Computed values

1. rhombohedral PbSc2RuO6 in R3, No. 146, (0001)-plane biaxial strain: -1%: HSE06 largest spin moment on one atom 1.323 μB, energy relative to the unstrained cell 2.172 meV/atom, mean in-plane stress, positive in tension -2.775 GPa
2. HfTiCN in R3m: SevenNet-0 (machine-learned potential) volume 11.1 Å³ per atom